First-principles data

Task: estimate the r2SCAN result for α-Ga4GeO8 (space group C2/m) (at a temperature of 600 K).
Answer: lattice thermal conductivity 7.0 W/(m K), isotopically pure lattice thermal conductivity 7.0 W/(m K), lattice thermal conductivity in 100 nm grains 5.2 W/(m K), lattice thermal diffusivity 2.0 mm²/s, isochoric heat capacity 3.47 MJ/(m³ K) and heat capacity weighted anharmonic linewidth percent of frequency 3.2

Task: estimate the r2SCAN result for Ba2ZnGe2O7 (space group P-421m) (at a temperature of 300 K).
Answer: lattice thermal conductivity 2.3 W/(m K), isotopically pure lattice thermal conductivity 2.3 W/(m K), lattice thermal conductivity in 100 nm grains 1.6 W/(m K), lattice thermal diffusivity 1.1 mm²/s, isochoric heat capacity 2.00 MJ/(m³ K) and heat capacity weighted anharmonic linewidth percent of frequency 3.1

Task: estimate the r2SCAN result for Ca2TiSn2O8 (space group C2/m) (at a temperature of 600 K).
Answer: lattice thermal conductivity 3.6 W/(m K), isotopically pure lattice thermal conductivity 3.6 W/(m K), lattice thermal conductivity in 100 nm grains 2.8 W/(m K), lattice thermal diffusivity 1.2 mm²/s, isochoric heat capacity 2.90 MJ/(m³ K) and heat capacity weighted anharmonic linewidth percent of frequency 5.2

Task: estimate the r²SCAN+U result for NiSeO2 (space group P1) (at a temperature of 600 K).
Answer: lattice thermal conductivity (a) 1.6 W/(m K), lattice thermal conductivity (b) 1.4 W/(m K) and lattice thermal conductivity (c) 2.1 W/(m K)

Task: estimate the r2SCAN result for Sr3Ga4O9 (space group P-1) (at a temperature of 600 K).
Answer: lattice thermal conductivity 1.3 W/(m K), isotopically pure lattice thermal conductivity 1.3 W/(m K), lattice thermal conductivity in 100 nm grains 1.2 W/(m K), lattice thermal diffusivity 0.52 mm²/s, isochoric heat capacity 2.55 MJ/(m³ K) and heat capacity weighted anharmonic linewidth percent of frequency 6.1

Q: What does r2SCAN give for NaAl(PO4)F (space group C2/c) (at a temperature of 300 K)?
A: The lattice thermal conductivity is 5.8 W/(m K), the isotopically pure lattice thermal conductivity is 5.8 W/(m K), the lattice thermal conductivity in 100 nm grains is 4.6 W/(m K), the lattice thermal diffusivity is 2.2 mm²/s, the isochoric heat capacity is 2.68 MJ/(m³ K) and the heat capacity weighted anharmonic linewidth percent of frequency is 2.7.

Task: estimate the r²SCAN+rVV10 result for MgCd2Se3 (space group Imm2) (at 300 K).
Answer: lattice thermal conductivity (a) 5.6 W/(m K), lattice thermal conductivity (b) 4.2 W/(m K) and lattice thermal conductivity (c) 5.0 W/(m K)

Task: estimate the r2SCAN result for Sr3Gd4O9 (space group R3) (at a temperature of 300 K).
Answer: lattice thermal conductivity (a) 2.1 W/(m K), lattice thermal conductivity (b) 2.1 W/(m K) and lattice thermal conductivity (c) 2.0 W/(m K)